Simulation summary

PBEsol predicts that Cd4Mg2S3Te3 [P3m1, trigonal] has a ΔEf of -0.67 eV atom⁻¹.